With HSE06+D3, we obtain for Zr3Pd3Sb4 (I-43d, No. 220) a net magnetic moment μ of 0.00 Bohr magnetons per atom.
With r²SCAN, we obtain for the (20-1) Sr2W2N5 surface (C2/m, No. 12) (remark: perhaps lowered by a distortion) a surface energy σ of 0.87 J/m^2.
With r²SCAN, we obtain for the (011) Pb15Tm8ZnSb8O48 surface (P1, No. 1) a surface energy σ of 0.84 J/m^2.
With r²SCAN, we obtain for Ni14Pd2Si16C (P1, No. 1) (spin polarisation off) a crystal density of 6.18 g/cm3, an atomisation energy per atom of 5.08 eV per atom and a DOS(EF) of 0.276 per eV per atom.